MoPt2-type VPt2 [Immm], +2% biaxial strain in the (001) plane / mBEEF / computed band gap: 0.00 eV
Rb2AcYS4 [P2/m] / SevenNet-l3i5 (machine-learned potential) / lowest zone-center optical phonon frequency (negative if imaginary): 54.36 cm⁻¹
ZrAu2Al [Immm] / HSE03 / density of states within about 0.4 eV of the Fermi energy: 0.279 states/eV per atom
HfIn3N4 [Pm-3m] / GGA-PBEsol / formation enthalpy: -0.24 eV atom⁻¹
PtPdPb4 [P4/mmm] / PET-OMAD-S (machine-learned potential) / average volume per atom: 25.1 A^3/atom
Ca2HfZrSb2P2 [P2/m] / DFT-LDA (remark: doubtful: it includes the strain energy of another functional's geometry) / mixing energy relative to Ca2HfZrSb4 and Ca2HfZrP4 in the P2/m structure: 112.1 meV per atom
LiSe8 [C2/m] / BEEF-vdW / average volume per atom: 27.7 A^3/atom
InAg4Sn [C2/m] / PET-OMat-S (machine-learned potential) / bulk modulus: 69 GPa